Simulation summary

Re in P6₃/mmc, C trapped at a vacancy
functional: RPBE on rescaled r2SCAN geometries
remark: not checked against measurements
log₁₀ cv for 50% C trapping at 100 °C (cv in vacancies per host atom): -8.4
log₁₀ cv for 50% C trapping at 400 °C (cv in vacancies per host atom): -5.1
log₁₀ cv for 50% C trapping at 800 °C (cv in vacancies per host atom): -3.6

Pd₂Si in P6̄2m, C trapped at a vacancy of Si, minimum-energy site among the crystallographically distinct Si positions
functional: RPBE on rescaled r2SCAN geometries
remark: not checked against measurements
log₁₀ cv for 50% C trapping at 100 °C (cv in vacancies per host atom): -6.6
log₁₀ cv for 50% C trapping at 400 °C (cv in vacancies per host atom): -4.3
log₁₀ cv for 50% C trapping at 800 °C (cv in vacancies per host atom): -3.2

NbN in P-6m2, C trapped at a vacancy of N
functional: r2SCAN+rVV10 on rescaled r2SCAN geometries
remark: not checked against measurements
log₁₀ cv for 50% C trapping at 100 °C (cv in vacancies per host atom): -109.9
log₁₀ cv for 50% C trapping at 400 °C (cv in vacancies per host atom): -60.8
log₁₀ cv for 50% C trapping at 800 °C (cv in vacancies per host atom): -38.0